DFT results

Calculations on CdI2 on SnSe2 with HSE06 with r²SCAN's spin-orbit shift yield a calculated lower sheet's gap of 1.45 eV and a calculated upper sheet's gap of 3.12 eV.

Calculations on tungsten mononitride (10-12) on Ba2ZrO4 (001), lattice match 2 with r²SCAN+rVV10 (remark: this method failed a lab check: work of separation) yield a work of separation of 1.95 J/m².